## Li2Mg2AsP (P-4m2), 1 + 1 superlattice
DFT-PBEsol results
ε_∞ (isotropic average): 7.453
orientation-averaged phonon thermal conductivity at 300 K: 6.883 W/mK
phonon thermal conductivity κ_ph in the plane normal to c at 300 K: 7.204 W/mK
κ_L along the c axis at 300 K: 6.240 W/mK
mean κ_lat of the monoisotopic crystal at T = 300 K: 7.002 W/mK
direction-averaged n(0): 2.730

## Ba2La2O2S3 (C2/m, #12)
r2SCAN+D3(BJ)-ATM results
ε_∞ (isotropic average): 4.582
direction-averaged n(0): 2.141

## ordered Sr0.25Ca0.75Te0.25S0.75 (Amm2, #38)
DFT (r2SCAN) results
ε_∞ (isotropic average): 4.893
direction-averaged n(0): 2.212

## Cs5AuO2Te (P4/mmm)
DFT-PBEsol results
remark: doubtful
ε_∞ (isotropic average): 3.829
direction-averaged n(0): 1.957

## ordered Mg0.8Zn0.2S0.4Se0.2Te0.4 (Cm, #8)
DFT (r2SCAN) results
ε_∞ (isotropic average): 4.848
direction-averaged n(0): 2.202

## N2SrTi (I-42d, #122)
DFT (r2SCAN) results
ε_∞ (isotropic average): 6.359
direction-averaged n(0): 2.522
signed birefringence (n_ε − n_ω): -0.103

## Al2CaSe6Zn2 (P1, #1)
r2SCAN+D3(BJ) results
ε_∞ (isotropic average): 5.270
direction-averaged n(0): 2.296

## zinc-blende magnesium selenide (F-43m, #216)
DFT-PBEsol results
ε_∞ (isotropic average): 4.731
direction-averaged n(0): 2.175
signed birefringence (n_ε − n_ω): 0.000
experimental value: MgSe (phase not stated): refractive index = 2.48 (at 589 nm); MgSe (rock-salt, Fm-3m): electronic permittivity = 5.95

## ordered Sr0.5Ca2.5Ga2As4 (C2, #5)
DFT-PBEsol results
remark: doubtful
ε_∞ (isotropic average): 11.85
direction-averaged n(0): 3.443

## half-Heusler CoGeV
HLE16 results
remark: doubtful
ε_∞ (isotropic average): 37.12
direction-averaged n(0): 6.092

## Hf2O8PbSn (C2, #5)
DFT (r2SCAN) results
ε_∞ (isotropic average): 5.166
direction-averaged n(0): 2.273

## Ba2Se3 (Cmc21, #36)
DFT (r2SCAN) results
ε_∞ (isotropic average): 6.986
direction-averaged n(0): 2.643

## ordered Hf0.5Ti0.5SiS4 (I-4m2, #119), uniaxial [100] strain of -2.25%
DFT-PBEsol results
remark: doubtful
ε_∞ (isotropic average): 11.28
direction-averaged n(0): 3.358

## ordered RbAuSe0.5Te0.25S0.25 (Imm2, #44)
DFT-PBEsol results
ε_∞ (isotropic average): 4.962
direction-averaged n(0): 2.228

## MgAu2SiSe4 (Pmn21)
SOGGA11 results
ε_∞ (isotropic average): 7.184
direction-averaged n(0): 2.680

## Br3ClCsCu2Tl (P1, #1)
DFT-PBEsol results
ε_∞ (isotropic average): 3.832
direction-averaged n(0): 1.958